Relaxed structures from a DFT study of As on Si's site at the perfect 60° dislocation in Si (Fd-3m)

They can include metastable forms and reference structures, such as a clean host or a free molecule. Learned potentials proposed many of the starting structures, and made any amorphous part.

The defect in the dipole's cell (AsSi575, charge +1), relaxed in r2SCAN:
576
Lattice="18.2425 -18.9558 -1.0481 21.6862 18.9558 0.6063 0 0 15.3992" pbc="T T T"
Si 23.861 -0.404 -0.177
Si 26 0.482 -0.166
Si 17.624 -2.762 -0.06
Si 19.822 -16.202 0.01
Si 22.108 -15.403 0.023
Si 15.475 -3.598 0.008
Si 22.102 -3.56 -0.032
Si 24.314 -2.744 -0.012
Si 15.469 -15.432 0.064
Si 15.633 -13.08 0.134
Si 22.273 -13.035 0.072
Si 17.841 -12.251 0.088
Si 24.547 -12.273 0.112
Si 17.89 -9.891 0.107
Si 24.592 -9.878 0.109
Si 20.102 -9.086 0.082
Si 13.499 -6.833 0.145
Si 20.048 -6.722 0.052
Si 26.836 -6.655 0.122
Si 15.641 -5.951 0.087
Si 22.261 -5.926 0.05
Si 29.072 -3.323 0.142
Si 11.298 -3.18 0.143
Si 13.543 -9.151 0.174
Si 26.847 -9.08 0.168
Si 29.087 -5.772 0.188
Si 11.344 -9.881 0.339
Si 10.891 -0.931 0.331
Si 31.487 -2.637 0.376
Si 9.128 -6.144 0.48
Si 38.794 -0.428 0.519
Si 32.027 -0.292 0.493
Si 34.388 0.42 0.531
Si 6.913 -6.784 0.6
Si 9.143 -3.858 0.587
Si 34.924 2.741 0.725
Si 4.989 -2.748 0.754
Si 30.849 3.845 0.897
Si 33.037 6.768 0.877
Si 5.433 -0.412 0.969
Si 7.708 0.309 1.039
Si 1.144 0.411 0.976
Si 30.822 6.132 0.999
Si 8.399 2.619 1.134
Si 28.6 9.866 1.133
Si 28.716 3.087 1.223
Si 10.841 3.289 1.341
Si 10.841 5.743 1.296
Si 26.462 6.768 1.29
Si 13.086 9.061 1.316
Si 26.413 9.1 1.283
Si 24.303 13.062 1.344
Si 17.675 5.912 1.43
Si 24.3 5.935 1.384
Si 13.093 6.634 1.359
Si 19.887 6.708 1.425
Si 19.836 9.072 1.397
Si 15.342 9.862 1.375
Si 22.048 9.875 1.37
Si 22.096 12.234 1.393
Si 15.389 12.258 1.377
Si 17.663 13.019 1.415
Si 24.457 15.414 1.417
Si 15.621 2.725 1.493
Si 22.305 2.743 1.53
Si 17.829 3.547 1.51
Si 24.451 3.586 1.469
Si 17.829 15.387 1.468
Si 20.116 16.185 1.478
Si 13.973 -0.458 1.675
Si 20.538 -0.417 1.721
Si 16.112 0.388 1.662
Si 22.717 0.401 1.723
Si 27.189 -0.357 1.778
Si 18.752 -15.401 1.944
Si 18.753 -3.569 1.881
Si 25.532 -3.515 1.949
Si 14.375 -2.808 1.927
Si 20.938 -2.763 1.87
Si 29.063 0.929 1.855
Si 16.512 -16.238 1.966
Si 18.928 -13.041 2.002
Si 21.167 -12.24 1.997
Si 21.218 -9.872 2.007
Si 16.799 -9.095 2.038
Si 23.456 -9.085 2.024
Si 16.738 -6.743 2.013
Si 23.416 -6.705 1.988
Si 18.922 -5.929 1.969
Si 25.652 -5.897 2.027
Si 12.363 -3.907 2.047
Si 27.787 -2.663 2.023
Si 14.588 -12.255 2.071
Si 14.615 -9.919 2.097
Si 27.973 -9.923 2.113
Si 30.227 -6.622 2.14
Si 12.436 -6.189 2.122
Si 32.515 -5.88 2.249
Si 10.241 -9.163 2.303
Si 32.634 -3.492 2.291
Si 34.979 -2.761 2.35
Si 10.231 -6.862 2.365
Si 35.459 -0.425 2.425
Si 37.745 0.383 2.445
Si 5.864 -5.965 2.547
Si 8.123 -2.953 2.546
Si 31.262 0.733 2.513
Si 5.937 -3.638 2.646
Si 33.99 3.632 2.688
Si 10.844 -0.899 2.776
Si 31.784 2.991 2.802
Si 34.068 5.959 2.781
Si 2.188 -0.4 2.899
Si 4.476 0.405 2.937
Si 8.566 -0.671 2.959
Si 4.952 2.741 2.995
Si 29.729 6.833 2.969
Si 29.701 9.135 3.03
Si 7.299 3.464 3.061
Si 7.42 5.855 3.094
Si 27.578 6.011 3.2
Si 9.708 6.597 3.198
Si 11.961 9.9 3.223
Si 25.318 9.913 3.201
Si 25.35 12.245 3.247
Si 12.147 2.624 3.321
Si 27.682 3.666 3.295
Si 14.284 5.877 3.305
Si 16.518 6.692 3.342
Si 23.193 6.726 3.307
Si 16.481 9.072 3.308
Si 23.139 9.079 3.286
Si 18.719 9.859 3.322
Si 18.772 12.227 3.336
Si 21.013 13.027 3.328
Si 25.574 2.777 3.388
Si 14.393 3.494 3.381
Si 21.174 3.556 3.436
Si 21.009 5.914 3.353
Si 21.188 15.387 3.39
Si 23.431 16.218 3.369
Si 12.687 0.305 3.502
Si 18.991 2.747 3.456
Si 17.222 -0.424 3.628
Si 19.387 0.401 3.618
Si 23.907 -0.407 3.675
Si 26.076 0.472 3.707
Si 22.103 -3.56 3.817
Si 17.634 -2.766 3.796
Si 24.319 -2.751 3.843
Si 19.818 -16.2 3.858
Si 15.482 -15.43 3.909
Si 22.102 -15.397 3.87
Si 22.271 -13.031 3.92
Si 17.847 -12.251 3.938
Si 20.103 -9.086 3.931
Si 20.048 -6.721 3.899
Si 15.642 -5.955 3.943
Si 22.261 -5.926 3.9
Si 15.488 -3.601 3.852
Si 11.219 -2.999 3.856
Si 15.638 -13.075 3.976
Si 24.545 -12.268 3.96
Si 17.891 -9.89 3.956
Si 24.592 -9.876 3.958
Si 26.849 -9.08 4.019
Si 26.839 -6.655 3.977
Si 29.093 -5.773 4.042
Si 29.089 -3.323 4.009
Si 13.548 -9.178 4.055
Si 13.514 -6.868 4.05
Si 11.342 -9.897 4.198
Si 31.522 -2.662 4.219
Si 9.137 -6.097 4.317
Si 32.17 -0.355 4.346
Si 6.923 -6.755 4.441
Si 9.134 -3.798 4.411
Si 38.789 -0.43 4.361
Si 34.469 0.403 4.374
Si 5.014 -2.748 4.619
Si 34.945 2.737 4.578
Si 33.023 6.752 4.741
Si 1.123 0.415 4.813
Si 30.801 3.812 4.79
Si 5.534 -0.424 4.858
Si 30.806 6.106 4.868
Si 7.878 0.289 4.976
Si 8.432 2.625 4.994
Si 28.603 9.893 4.976
Si 26.438 6.831 5.094
Si 26.404 9.149 5.102
Si 10.856 3.297 5.2
Si 10.847 5.748 5.151
Si 24.303 5.935 5.221
Si 13.098 6.636 5.211
Si 13.089 9.061 5.168
Si 19.836 9.071 5.246
Si 15.344 9.861 5.226
Si 22.048 9.876 5.218
Si 22.098 12.237 5.243
Si 15.391 12.254 5.229
Si 24.309 13.059 5.195
Si 15.608 2.725 5.339
Si 28.725 2.955 5.285
Si 24.463 3.581 5.309
Si 17.672 5.909 5.279
Si 19.885 6.706 5.273
Si 17.665 13.016 5.263
Si 17.832 15.383 5.316
Si 24.473 15.414 5.275
Si 20.114 16.184 5.323
Si 22.309 2.749 5.366
Si 17.822 3.541 5.358
Si 13.84 -0.503 5.496
Si 16.006 0.377 5.494
Si 22.714 0.408 5.548
Si 20.548 -0.416 5.553
Si 18.759 -3.571 5.735
Si 20.942 -2.762 5.721
Si 27.25 -0.332 5.69
Si 16.519 -16.234 5.819
Si 18.758 -15.403 5.799
Si 21.169 -12.242 5.85
Si 23.414 -6.708 5.84
Si 18.931 -5.929 5.82
Si 12.291 -3.736 5.81
Si 25.536 -3.515 5.803
Si 14.378 -2.81 5.764
Si 18.93 -13.042 5.854
Si 14.602 -12.271 5.925
Si 21.217 -9.873 5.858
Si 16.805 -9.094 5.889
Si 23.456 -9.087 5.876
Si 16.747 -6.739 5.864
Si 12.388 -6.06 5.939
Si 25.649 -5.896 5.88
Si 27.783 -2.648 5.875
Si 14.634 -9.946 5.956
Si 27.975 -9.918 5.964
Si 30.231 -6.617 5.996
Si 10.242 -9.14 6.144
Si 32.521 -5.88 6.104
Si 10.222 -6.838 6.205
Si 32.649 -3.494 6.152
Si 34.995 -2.763 6.203
Si 35.503 -0.432 6.287
Si 37.775 0.382 6.304
Si 31.386 0.66 6.286
Si 5.88 -5.955 6.401
Si 8.184 -2.95 6.42
Si 29.1 0.872 6.403
Si 5.98 -3.626 6.511
Si 34.012 3.631 6.54
Si 31.825 2.949 6.642
Si 34.082 5.957 6.633
Si 2.163 -0.399 6.725
Si 4.434 0.415 6.745
Si 4.95 2.746 6.836
Si 29.707 6.863 6.813
Si 8.766 -0.725 6.918
Si 7.298 3.478 6.901
Si 7.418 5.865 6.939
Si 29.701 9.161 6.873
Si 27.506 6.171 7.031
Si 9.708 6.604 7.048
Si 27.568 3.887 7.073
Si 23.143 9.083 7.132
Si 11.963 9.904 7.075
Si 25.325 9.913 7.055
Si 25.362 12.249 7.099
Si 12.151 2.593 7.181
Si 25.558 2.789 7.244
Si 14.392 3.485 7.236
Si 14.283 5.87 7.158
Si 21.013 5.916 7.2
Si 16.517 6.688 7.193
Si 23.198 6.729 7.15
Si 16.48 9.069 7.16
Si 18.719 9.856 7.172
Si 18.77 12.224 7.186
Si 21.009 13.024 7.177
Si 21.181 15.385 7.237
Si 23.419 16.217 7.211
Si 18.993 2.748 7.3
Si 21.178 3.557 7.279
Si 17.212 -0.42 7.44
Si 12.753 0.28 7.426
Si 19.386 0.4 7.444
Si 23.822 -0.404 7.514
Si 25.962 0.443 7.511
Si 17.624 -2.76 7.639
Si 19.828 -16.204 7.712
Si 22.111 -15.403 7.724
Si 15.476 -3.596 7.707
Si 22.103 -3.561 7.668
Si 24.311 -2.741 7.689
Si 15.49 -15.43 7.768
Si 15.643 -13.079 7.835
Si 22.276 -13.035 7.773
Si 24.549 -12.271 7.813
Si 17.848 -12.249 7.789
Si 17.893 -9.89 7.807
Si 24.595 -9.876 7.81
Si 20.103 -9.085 7.783
Si 13.501 -6.829 7.844
Si 20.048 -6.722 7.752
Si 26.843 -6.648 7.827
Si 15.642 -5.948 7.787
Si 22.26 -5.926 7.751
Si 11.298 -3.176 7.842
Si 13.544 -9.146 7.874
Si 26.851 -9.075 7.87
Si 29.096 -5.756 7.894
Si 29.097 -3.301 7.855
Si 11.345 -9.873 8.04
Si 10.891 -0.928 8.031
Si 31.541 -2.628 8.067
Si 9.128 -6.137 8.179
Si 38.814 -0.432 8.225
Si 32.241 -0.32 8.201
Si 34.516 0.399 8.234
Si 6.912 -6.774 8.299
Si 9.143 -3.853 8.286
Si 34.959 2.734 8.431
Si 4.987 -2.748 8.455
Si 30.805 3.856 8.588
Si 33.031 6.777 8.577
Si 5.426 -0.412 8.669
Si 7.704 0.309 8.739
Si 1.157 0.407 8.679
Si 30.816 6.141 8.694
Si 8.398 2.618 8.834
Si 28.594 9.879 8.831
Si 29.056 0.911 8.86
Si 28.648 3.166 8.965
Si 10.841 3.289 9.042
Si 10.841 5.743 8.997
Si 26.418 6.849 8.985
Si 13.088 9.061 9.019
Si 26.39 9.158 8.979
Si 24.304 13.059 9.043
Si 17.677 5.914 9.129
Si 24.289 5.94 9.078
Si 13.094 6.634 9.061
Si 19.89 6.709 9.122
Si 19.838 9.073 9.096
Si 15.345 9.86 9.079
Si 22.05 9.876 9.067
Si 22.096 12.236 9.092
Si 15.393 12.254 9.085
Si 17.668 13.015 9.117
Si 24.455 15.412 9.117
Si 15.623 2.726 9.191
Si 22.293 2.75 9.222
Si 17.832 3.548 9.207
Si 24.44 3.586 9.153
Si 17.838 15.381 9.173
Si 20.123 16.183 9.179
Si 13.976 -0.456 9.375
Si 20.517 -0.417 9.415
Si 16.116 0.389 9.362
Si 22.683 0.407 9.41
Si 27.183 -0.287 9.466
Si 18.762 -15.4 9.647
Si 18.752 -3.57 9.58
Si 25.543 -3.495 9.647
Si 14.377 -2.806 9.627
Si 20.934 -2.762 9.568
Si 16.526 -16.239 9.671
Si 18.933 -13.04 9.703
Si 21.171 -12.238 9.698
Si 21.221 -9.87 9.707
Si 16.798 -9.097 9.737
Si 23.458 -9.08 9.724
Si 16.737 -6.744 9.712
Si 23.42 -6.7 9.688
Si 18.921 -5.929 9.668
Si 25.653 -5.881 9.726
Si 12.364 -3.903 9.747
Si 27.783 -2.599 9.711
Si 14.582 -12.259 9.766
Si 14.614 -9.923 9.794
Si 27.975 -9.92 9.814
Si 30.228 -6.612 9.846
Si 12.437 -6.185 9.822
Si 10.24 -9.154 10
Si 32.518 -5.873 9.955
Si 32.64 -3.484 10
Si 31.168 0.706 10.022
Si 10.231 -6.855 10.064
Si 34.989 -2.762 10.054
Si 35.515 -0.435 10.148
Si 5.864 -5.963 10.25
Si 8.123 -2.951 10.247
Si 37.778 0.379 10.161
Si 5.936 -3.637 10.348
Si 33.965 3.616 10.369
Si 10.844 -0.897 10.476
Si 31.761 2.942 10.451
Si 34.063 5.947 10.47
Si 2.186 -0.403 10.609
Si 4.475 0.404 10.643
Si 8.565 -0.67 10.659
Si 4.953 2.741 10.698
Si 29.714 6.849 10.658
Si 29.699 9.147 10.725
Si 7.299 3.464 10.762
Si 7.421 5.856 10.795
Si 27.592 3.811 10.926
Si 27.528 6.115 10.885
Si 9.709 6.599 10.899
Si 11.962 9.906 10.925
Si 25.312 9.925 10.92
Si 12.149 2.624 11.021
Si 14.287 5.876 11.005
Si 16.521 6.692 11.044
Si 23.189 6.73 11.006
Si 16.483 9.072 11.013
Si 23.137 9.083 10.987
Si 18.722 9.858 11.025
Si 18.774 12.226 11.041
Si 25.346 12.253 10.957
Si 21.015 13.026 11.032
Si 25.543 2.802 11.089
Si 14.397 3.494 11.082
Si 21.17 3.558 11.135
Si 21.007 5.917 11.055
Si 21.188 15.386 11.096
Si 23.432 16.214 11.074
Si 12.689 0.305 11.202
Si 18.989 2.747 11.156
Si 17.224 -0.423 11.332
Si 19.388 0.402 11.324
Si 23.865 -0.395 11.355
Si 26.013 0.479 11.358
Si 22.102 -3.558 11.515
Si 17.635 -2.766 11.496
Si 24.312 -2.736 11.533
Si 19.82 -16.2 11.564
Si 15.474 -15.429 11.603
Si 22.103 -15.396 11.573
Si 22.273 -13.029 11.621
Si 17.844 -12.251 11.636
Si 20.102 -9.085 11.63
Si 20.048 -6.721 11.598
Si 15.643 -5.954 11.642
Si 22.26 -5.924 11.598
Si 15.488 -3.6 11.552
Si 11.219 -2.998 11.557
Si 15.635 -13.076 11.672
Si 24.546 -12.266 11.66
Si 17.89 -9.891 11.655
Si 24.594 -9.873 11.658
Si 26.849 -9.073 11.717
Si 13.514 -6.867 11.749
Si 26.841 -6.646 11.672
Si 29.088 -5.748 11.74
Si 29.082 -3.29 11.694
Si 13.548 -9.177 11.752
Si 11.343 -9.894 11.892
Si 31.509 -2.616 11.908
Si 9.137 -6.096 12.018
Si 32.103 -0.28 11.972
Si 34.432 0.41 12.041
Si 6.923 -6.757 12.143
Si 9.134 -3.798 12.112
Si 38.786 -0.43 12.087
Si 5.014 -2.749 12.322
Si 34.936 2.734 12.258
Si 30.808 3.832 12.431
Si 33.025 6.757 12.426
Si 1.122 0.416 12.528
Si 30.808 6.121 12.546
Si 5.536 -0.424 12.561
Si 7.88 0.288 12.677
Si 8.434 2.625 12.695
Si 28.602 9.89 12.679
As 29.141 0.756 12.768
Si 28.69 3.051 12.803
Si 26.433 6.84 12.823
Si 26.401 9.155 12.825
Si 10.857 3.297 12.9
Si 10.848 5.748 12.851
Si 24.296 5.946 12.928
Si 13.098 6.636 12.91
Si 13.089 9.062 12.867
Si 15.343 9.865 12.929
Si 22.05 9.875 12.922
Si 22.099 12.235 12.947
Si 15.389 12.26 12.935
Si 24.31 13.056 12.908
Si 15.61 2.724 13.041
Si 24.438 3.593 13.004
Si 17.673 5.907 12.982
Si 19.886 6.705 12.978
Si 19.837 9.07 12.95
Si 17.664 13.018 12.969
Si 17.827 15.385 13.025
Si 24.474 15.412 12.983
Si 20.111 16.184 13.031
Si 22.296 2.751 13.073
Si 17.825 3.54 13.061
Si 13.841 -0.504 13.197
Si 16.007 0.376 13.197
Si 20.554 -0.414 13.265
Si 22.72 0.411 13.256
Si 18.759 -3.572 13.435
Si 20.941 -2.762 13.42
Si 27.158 -0.296 13.359
Si 16.503 -16.232 13.517
Si 18.748 -15.403 13.498
Si 21.166 -12.24 13.549
Si 23.416 -6.702 13.537
Si 18.929 -5.931 13.519
Si 12.29 -3.739 13.51
Si 25.534 -3.498 13.494
Si 14.377 -2.812 13.464
Si 18.925 -13.042 13.553
Si 14.591 -12.279 13.62
Si 21.218 -9.871 13.557
Si 16.801 -9.098 13.587
Si 23.457 -9.083 13.574
Si 16.745 -6.742 13.563
Si 12.386 -6.065 13.638
Si 25.651 -5.885 13.574
Si 27.776 -2.61 13.565
Si 14.628 -9.952 13.653
Si 27.974 -9.917 13.661
Si 30.226 -6.614 13.687
Si 10.24 -9.149 13.842
Si 32.511 -5.862 13.803
Si 32.623 -3.464 13.845
Si 10.22 -6.845 13.904
Si 34.971 -2.753 13.906
Si 31.228 0.714 13.938
Si 35.422 -0.414 13.989
Si 37.726 0.388 14.014
Si 5.882 -5.959 14.104
Si 8.185 -2.951 14.121
Si 5.982 -3.629 14.212
Si 33.983 3.615 14.217
Si 31.779 2.959 14.308
Si 34.068 5.945 14.321
Si 2.167 -0.398 14.432
Si 4.437 0.416 14.448
Si 4.951 2.747 14.537
Si 29.718 6.842 14.508
Si 8.768 -0.727 14.617
Si 7.299 3.479 14.601
Si 7.419 5.866 14.639
Si 29.7 9.144 14.573
Si 27.591 3.769 14.736
Si 27.539 6.083 14.718
Si 9.708 6.604 14.746
Si 23.144 9.082 14.839
Si 11.962 9.906 14.771
Si 25.331 9.901 14.778
Si 25.366 12.24 14.812
Si 12.151 2.592 14.88
Si 25.533 2.8 14.942
Si 14.391 3.483 14.936
Si 14.282 5.869 14.857
Si 21.014 5.914 14.907
Si 16.516 6.687 14.893
Si 23.199 6.729 14.86
Si 16.479 9.068 14.859
Si 18.717 9.856 14.873
Si 18.77 12.224 14.888
Si 21.009 13.023 14.88
Si 21.181 15.383 14.94
Si 23.418 16.22 14.914
Si 18.993 2.746 15.007
Si 21.178 3.554 14.989
Si 17.215 -0.421 15.145
Si 12.751 0.278 15.126
Si 19.391 0.399 15.153
